DFT results

PBE gives CuGd2O4 in I4/mmm, No. 139 a unit-cell edge length a of 3.912 Å, a unit cell dimension c of 11.97 Å, a theoretical density of 8.012 g/cc, an average nearest-neighbor distance ⟨dNN⟩ of 2.146 Å, a shortest Cu–neighbor distance in the first coordination shell of 1.956 Å and a maximum distance from Cu to its first-shell neighbors of 1.956 Å. In experiments on CuGd2O4 (I4/mmm), a = 3.89, c = 11.85 Å (tetragonal). PBE predicts that MgO2Zn in P3m1, No. 156 ((0001) plane strained biaxially by +0.8%) has a unit-cell edge length a of 3.326 Å, a unit cell dimension c of 5.164 Å, a theoretical density of 4.084 g/cc, an average nearest-neighbor distance ⟨dNN⟩ of 2.002 Å, a shortest Zn–neighbor distance in the first coordination shell of 2.013 Å and a maximum distance from Zn to its first-shell neighbors of 2.015 Å. PBEsol gives Fe2GaO4 in Imma, No. 74 ((100) plane strained biaxially by -1%) a unit-cell edge length a of 5.789 Å, a b-axis lattice constant of 5.907 Å, a unit cell dimension c of 8.340 Å, a theoretical density of 5.715 g/cc, an average nearest-neighbor distance ⟨dNN⟩ of 1.930 Å and a shortest O–neighbor distance in the first coordination shell of 1.872 Å. r2SCAN predicts that Cu4RbS3 in P4/mmm, No. 123 has a unit-cell edge length a of 3.895 Å, a unit cell dimension c of 9.465 Å, a theoretical density of 5.039 g/cc and an average nearest-neighbor distance ⟨dNN⟩ of 2.456 Å. In experiments on Cu4RbS3 (P4/mmm), a = 3.928, c = 9.43 Å (KCu4S3 type, single crystal, X-ray diffraction) and the density is 4.975 g/cm³ (tetragonal, X-ray density). r2SCAN gives Ir5Ru3 in Amm2, No. 38 ((001) plane strained biaxially by +1.2%) a unit-cell edge length a of 4.399 Å, a b-axis lattice constant of 5.522 Å, a unit cell dimension c of 9.382 Å, a theoretical density of 18.42 g/cc, an average nearest-neighbor distance ⟨dNN⟩ of 2.699 Å and a shortest Ir–neighbor distance in the first coordination shell of 2.697 Å. PBEsol predicts that CaNb2O6Sr in P4/mmm, No. 123 has a unit-cell edge length a of 4.003 Å, a unit cell dimension c of 7.984 Å, a theoretical density of 5.315 g/cc and an average nearest-neighbor distance ⟨dNN⟩ of 2.159 Å. PBEsol predicts that FePt3 in Cmmm, No. 65 has a unit-cell edge length a of 5.432 Å, a b-axis lattice constant of 7.706 Å, a unit cell dimension c of 2.742 Å, a theoretical density of 18.55 g/cc, an average nearest-neighbor distance ⟨dNN⟩ of 2.716 Å and a shortest Fe–neighbor distance in the first coordination shell of 2.716 Å. In the lab, FePt3 (isoferroplatinum, Pm-3m) shows a density of 18.42 g/cm³ (calculated from X-ray cell). PBEsol gives In2AuSb3 in P-3m1 a unit-cell edge length a of 4.216 Å, a unit cell dimension c of 10.13 Å, a theoretical density of 8.433 g/cc and an average nearest-neighbor distance ⟨dNN⟩ of 2.886 Å. PBEsol gives CaCo2SnO6 in R32 (at 6 GPa) a unit-cell edge length a of 5.229 Å, a unit cell dimension c of 12.06 Å, a theoretical density of 6.502 g/cc, an average nearest-neighbor distance ⟨dNN⟩ of 1.924 Å, a shortest Sn–neighbor distance in the first coordination shell of 2.059 Å and a maximum distance from Sn to its first-shell neighbors of 2.059 Å. PBE predicts that BaHf4O12PbSr2 in I4/mmm, No. 139 (5 GPa) has a unit-cell edge length a of 5.836 Å, a unit cell dimension c of 16.51 Å, a theoretical density of 8.418 g/cc, an average nearest-neighbor distance ⟨dNN⟩ of 2.225 Å, a shortest Hf–neighbor distance in the first coordination shell of 2.046 Å and a maximum distance from Hf to its first-shell neighbors of 2.082 Å. rVV10 gives Ge2S3Sc2Se2 in P3m1, No. 156 ((0001) plane strained biaxially by -0.5%) a unit-cell edge length a of 3.855 Å, a unit cell dimension c of 15.68 Å, a theoretical density of 4.027 g/cc, an average nearest-neighbor distance ⟨dNN⟩ of 2.673 Å, a shortest Ge–neighbor distance in the first coordination shell of 2.735 Å and a maximum distance from Ge to its first-shell neighbors of 2.830 Å. PBE+D3(BJ) gives chloromagnesite (Cl2Mg) ((0001) plane strained biaxially by +2.4%) a unit-cell edge length a of 3.704 Å, a unit cell dimension c of 17.30 Å, a theoretical density of 2.308 g/cc, an average nearest-neighbor distance ⟨dNN⟩ of 2.525 Å, a shortest Mg–neighbor distance in the first coordination shell of 2.525 Å and a maximum distance from Mg to its first-shell neighbors of 2.525 Å. As measured, unstrained Cl2Mg (R-3m) has a = 3.632, c = 17.795 Å. As measured, unstrained Cl2Mg (hexagonal, R-3m) has a density of 2320 kg/m³ (298 K).